Computed values

According to r²SCAN, the complex of substitutional Ti_Al with off-centre S_Al in Al (space group Fm-3m) (108-site supercell, pair separation 2.42 Å, lattice-site separation 2.82 Å, 4 common host neighbors, S coordinated by 5 Al) has a shortest S-Al distance of 2.55 Å and a displacement of S off the lattice site of 0.46 Å. At the ωB97M-V//r2SCAN+rVV10 level, the reaction [C6H4N3]* + Hf(NMe2)4 → NMe2* + [C6H4N3]Hf(NMe2)3 (Hf(NMe2)4 = tetrakis(dimethylamido)hafnium) at a full inhibitor layer of benzotriazole (bound by benzotriazole + OH* → C6H4N3* + H2O; 2.1 per nm²), less one molecule per cell, on amorphous SiO2 with 4.1 OH per nm² (1.45 nm² cell) (remark: not checked against measurements; one patch of a glass that a learned potential made; the reference layer relaxed to a lower form; the slab has a lower form) shows a reaction energy (from the separated reactants to the adsorbed products) of -1.89 eV and a reaction energy (from the separated reactants to the separated products) of -0.41 eV. At the r2SCAN with HSE06 band edges level, interstitial Cu in BN (space group F-43m) (remark: a lower state may be missing; less sure for a partly filled d or f shell; the host's gap may be too narrow) shows a transition level above valence band (+2/+1) of 0.40 eV and a transition level below conduction band (+2/+1) of 5.39 eV. According to PBEsol ΔSCF on r2SCAN geometries, an O atom (bonded to 4 Hf at 2.16 to 2.37 Å; 4.4 Å into the amorphous HfO2 from the electrode's outer plane) in a stack of amorphous HfO2 between TiN(001) electrodes (remark: atoms' shifts narrowly missed their lab check; one small model of the interface; the stack has a lower, rebuilt form; the oxide's binding energies are probably too high) has a core-level O 1s binding energy (from the Fermi level, calibrated to one measured line) of 531.71 eV. At the B2GP-PLYP-D3(BJ)//ωB97X-D3(BJ) level, the gas-phase dissociative ionization e⁻ + SnMe3(Me-amd) → SnMe2(Me-amd) + CH3⁺ + 2 e⁻ (Me-amd: N,N'-dimethylacetamidinato) (remark: not checked against measurements) shows a thermochemical threshold energy at 0 K of 12.61 eV. At the LAK on r2SCAN geometries level, an O atom (bonded to 4 Zn at 1.90 to 2.05 Å) in amorphous ternary oxide containing indium and zinc in a mole ratio of 1 to 3 (defect-free quenched configuration #1) (remark: such values missed their lab check; a learned potential made the glass) shows a quadrupole coupling C_Q of ¹⁷O of -0.97 MHz. At the GGA-PBEsol level, (Sc, H) co-doped rutile TiO2 (1 Ti-site Sc and 1 interstitial H in 8 f.u.) (lowest-energy configuration found, relaxed to zero stress, space group P1, parent rutile axes with a ≤ b) (remark: not checked against measurements; undoped rutile TiO2 comes out much too soft; includes local shifts around the defects) shows a mean polar displacement of Ti along a of 0.061 Å, a mean polar displacement of Ti along b of 0.013 Å, a mean polar displacement of Ti along c of 0.002 Å and an ionic polarization from formal charges of 10.6 μC/cm². At the LC-ωPBE-D3(BJ)/SMD//B3LYP-D4 level, the aqueous cleavage of the Ga-N bond of [Ga(OH)3-NH2]⁻ (a cluster model of GaN in an alkali) by H2O2 (keeping its O-O bond) (microsolvated by 3 extra waters, 1 mol/L etchant, metal binds the entering ligand first) (remark: this method missed its lab check; includes the metal's uptake of water; the metal may hold too few waters) shows a Gibbs energy of the reactant complex relative to the separated reactants (25 °C) of -35.7 kJ/mol, a Gibbs energy of the first transition state relative to the separated reactants (Ga-O forms, 25 °C) of -6.4 kJ/mol, a Gibbs energy of the intermediate relative to the separated reactants (with the bond whole and a new group other than water on the metal, 25 °C) of -34.8 kJ/mol, a Gibbs energy of the second transition state relative to the separated reactants (Ga-N breaks, 25 °C) of -18.7 kJ/mol and a Gibbs energy of the product complex relative to the separated reactants (25 °C) of -38.9 kJ/mol. According to r2SCAN on r2SCAN+rVV10 geometries, an Al_Hf–V_O pair at the 180° domain wall lying in the (010) plane of the polar o-phase (Pca2₁) of HfO2 (X_2^- mode changes sign across the DW, polar layers unshifted (locally Pbca), q = +1, pair at (0, 0, 0) and (-0.25, -0.25, -0.25) in the nonpolar reference cell, O_3c site, 1 pair/53 Å² of DW, DW motion by O shifts across the cation plane) (remark: not checked against measurements; the defect partly reverses its neighbours; the defect changes its form as the wall passes; a layer can be half reversed, so the wall's places are only nominal; uncorrected for its images' field, which can attract the wall) has a barrier for the wall to step through the defect (easier direction) of 0.823 eV, a barrier for the wall to step through the defect (harder direction) of 0.901 eV, a highest overall climb for the wall to pass the defect (easier direction) of 1.122 eV and a highest overall climb for the wall to pass the defect (harder direction) of 1.350 eV. At the scalar-relativistic MP2 level, a single gas-phase pair of neutral F and Tc atoms (pair energy minus the sum of the isolated-atom energies, lowest state found) (remark: not checked against measurements) shows an interaction energy (1.3 Å apart) of 6.841 eV, an interaction energy (1.4 Å apart) of 2.107 eV and an interaction energy (1.5 Å apart) of -1.018 eV. According to r2SCAN-D4//ωB97X-D3(BJ), the gas-phase ion-pair formation e⁻ + Mo(NCMe)2 → Mo(NCMe)⁻ + MeCN⁺ + e⁻ (NCMe: acetonitrile) (remark: not checked against measurements; an electronic state is unsure; a ground state's spin is unsure) has a thermochemical threshold energy at 0 K of 11.40 eV. At the RPBE level, interstitial He diffusion in C54 TiSi2 (path: the lowest for long-range travel) (remark: a rival form or path lies close; not checked against measurements) shows a lowest principal value of the saddle's elastic dipole less the ground state's orientation average (positive if it expands the crystal) of -2.8 eV, a middle principal value of the saddle's elastic dipole less the ground state's orientation average (positive if it expands the crystal) of 1.6 eV and a highest principal value of the saddle's elastic dipole less the ground state's orientation average (positive if it expands the crystal) of 4.9 eV. At the GGA-PBEsol level, beryllium-doped wurtzite ZnO (8.33% of cation sites) (fully relaxed, single Zn44Be4O48 SQS) (remark: not checked against measurements) shows an electromechanical coupling kt² of 6.4 %. At the r²SCAN level, a Zn atom (bonded to 5 O at 1.92 to 2.44 Å) in amorphous-phase InGaZnO4 (defect-free quenched configuration #7) (remark: such values missed their lab check; a learned potential made the glass) shows a quadrupole coupling C_Q of ⁶⁷Zn of -27.5 MHz and a field-gradient asymmetry η of 0.83. According to ωB97X-D3(BJ), gaseous HfOCl2⁻ (doublet, anion of: dichlorooxohafnium) has a Hirshfeld charge on the Hf atom of 0.29 e, a Hirshfeld charge on the O atom of -0.58 e, a Hirshfeld charge on each Cl atom of -0.35 e, a Hirshfeld spin population on the Hf atom of 0.94, a Hirshfeld spin population on the O atom of 0.00 and a Hirshfeld spin population on each Cl atom of 0.03. At the ωB97M-V//ωB97X-D3(BJ) level, the gas-phase dissociative ionization e⁻ + InCpMe → InMe + Cp⁺ + 2 e⁻ (remark: not checked against measurements) shows a thermochemical threshold energy at 0 K of 9.47 eV. According to r²SCAN, Si migration by the vacancy mechanism in Mo (space group Im-3m) (path: the lowest for long-range travel, on Mo's site, paired with a vacancy of Mo) (remark: a rival form or path lies close; the same calculation in PBEsol missed its lab check) has a migration volume (positive if pressure raises the barrier) of -0.1 Å³, a slope of the migration barrier with tensile biaxial strain in the (110) plane (minimum over orientations) of -47 meV/%, a slope of the migration barrier with tensile biaxial strain in the (110) plane (maximum over orientations) of 52 meV/%, a slope of the migration barrier with tensile strain under uniaxial stress along [100] (minimum over orientations) of -18 meV/% and a slope of the migration barrier with tensile strain under uniaxial stress along [100] (maximum over orientations) of 11 meV/%. According to HSE06-D3(BJ)//r2SCAN+rVV10, the reaction Ga(CH3)3(g) + H* → Ga(CH3)2* + CH4(g) (exchange with a surface group; the molecule's C atom bonds to the surface group's H atom, and the rest of the molecule stays on the surface) at a surface N atom on H-precovered AlN(000-1) (H on 3 of every 4 surface atoms, 1.00 nm² slab cell) (remark: not checked against measurements; includes a rearrangement after desorption) has a desorption energy of the gaseous product of -0.09 eV. According to ωB97M-V//PBE0-D3(BJ), gaseous Fe(CO)5 has a ground-state spin multiplicity of 1. At the HSE06 on r2SCAN geometries level, Li_Zn at the (0001) I2 stacking fault in ZnO (space group P63mc) (defect charge of -1) (remark: not checked against measurements) shows a segregation energy (on the site nearest the fault plane, negative if bound, from the side of the polar fault on which the guest's energy is lower) of 0.079 eV and a segregation energy (on the lowest site near the fault, negative if bound, from the side of the polar fault on which the guest's energy is lower) of 0.002 eV. At the r²SCAN level, a Ga atom (bonded to 5 O; to 4 O without the defect; 3.23 Å from the defect) at an O vacancy holding one H (charge -1; as H on metal; the missing O was bonded to 3 In and 1 Zn; nearest metals In at 2.2 Å, In at 2.2 Å, Zn at 2.3 Å, In at 2.3 Å and Ga at 3.2 Å) in amorphous In-Ga-Zn oxide (In:Ga:Zn = 4:2:3) (remark: not checked against measurements; a learned potential made the glass; it may ionize in a larger cell; metals trap two of the electrons, and in HSE06 such forms are almost never as stable as charge +1; without the cell's charged background, about 0.2 eV higher per unit of positive charge; with the core hole its sign may differ) shows an initial-state Ga 1s binding-energy shift (relative to its element's mean in the defect-free film) of -0.16 eV and an initial-state Ga 1s binding-energy shift (relative to the same atom without the defect) of -0.16 eV. According to r2SCAN on r2SCAN+rVV10 geometries, a surface Si atom (bonded to 3 Si, and to N of the adsorbate; level with the adsorbate-free surface's top heavy atom) beside the adsorbed product of the step Si-H* + Hf(NEtMe)4 → Si-NEtMe* + HfH(NEtMe)3 on Si(100)-(2×1), with one H on each dimer atom (coverage 0.85 per nm²) (remark: the product may have lower forms) has a Bader charge of Si (ground state) of 0.92 e and a Bader charge of Si (with the core hole, counting its charge) of -0.27 e. According to r2SCAN-D4//ωB97X-D3(BJ), the gas-phase ion-pair formation e⁻ + SiF3(OSiMe3) → SiF3⁻ + OSiMe3⁺ (rearranged) + e⁻ (remark: not checked against measurements) has a thermochemical threshold energy at 0 K of 9.94 eV. At the CCSD(T)//ωB97X-D3(BJ) level, electron-impact cracking of BiF3 gas to BiF2⁺ + F + 2e⁻ (remark: not checked against measurements) shows a thermochemical threshold energy at 0 K of 13.08 eV. At the scalar-relativistic PBE0 level, a single gas-phase pair of neutral Mg and Sb atoms (pair energy minus the sum of the isolated-atom energies, lowest state found) (remark: not checked against measurements) shows an interaction energy (2 Å apart) of 2.126 eV, an interaction energy (2.2 Å apart) of 0.523 eV, an interaction energy (2.4 Å apart) of -0.134 eV and an interaction energy (2.6 Å apart) of -0.486 eV. At the rev-vdW-DF2 level, the dissociation step C2(a) → 2 C(a) on Al3Sc(111) with an outermost layer of Al and Sc atoms (remark: not checked against measurements; the surface itself rearranges; an adsorbed atom has sunk below the surface) shows a reaction energy (each species adsorbed separately) of -0.54 eV. According to PBEsol + Landauer transport, Mn at the Σ7 (21-30)[0001] symmetric tilt grain boundary in hcp Ru (Ru-site substitution, solute areal density 1.64 nm⁻²) (remark: the same calculation in r2SCAN missed its lab check on pure metals' clean boundaries; what a magnetic solute adds depends strongly on the functional; may not be converged) has a specific resistance of one spin channel alone (spin up) of 1.39 fΩ m² and a specific resistance of one spin channel alone (spin down) of 1.36 fΩ m². According to HSE06 ΔSCF, a Si atom (bonded to 4 O at 1.59 to 1.81 Å; 2.5 Å from the defect's centre; 3.0 Å into the amorphous SiO2 from the interface) at a Si dangling bond (backed by three O) (charge +1; 3.4 Å into the amorphous SiO2 from the interface) in a stack of Si(001) with an overlayer of SiO2 (model 4) (remark: atoms' shifts narrowly missed their lab check; one small model of the interface; the frozen core made Si's shifts 12% too large in test molecules) has a core-level Si 2p binding-energy shift (relative to the same atom without the defect) of 1.97 eV. According to CCSD(T)//ωB97X-D3(BJ), the gas-phase dissociative ionization e⁻ + ZrMeF3 → ZrF3 + CH3⁺ + 2 e⁻ (remark: not checked against measurements) has a thermochemical threshold energy at 0 K of 12.96 eV. According to HSE, a vacancy of O in monoclinic HfO2 (space group P21/c) (on the O site with 4 Hf neighbours at a mean 2.20 Å, net spin 0 μB at charge 0 and 1 μB at charge -1) has a transition level above valence band (0/-1) of 5.34 eV and a transition level below conduction band (0/-1) of 0.38 eV. At the RPBE//rev-vdW-DF2 level, the reaction CHC* → CH* + C* on Co/Si-terminated CoSi(100) precovered with 12.8 Si per nm² (1.17 nm² surface supercell) (remark: the surface itself rearranges; the barrier may be too high, as the path starts above the reactants' lowest state; the products may have a lower form, or attract) shows a reverse activation barrier from the separately adsorbed products of 0.88 eV. At the r²SCAN level, a N interstitial in HfSiO4 (space group I41/amd) (at the energy minimum of the migration path) (remark: a rival form or path lies close; not checked against measurements) shows a relaxation volume (charge -3, Fermi level at the valence band top) of 6.2 Å³ and a relaxation volume (charge -3, Fermi level at the conduction band bottom) of -5.7 Å³.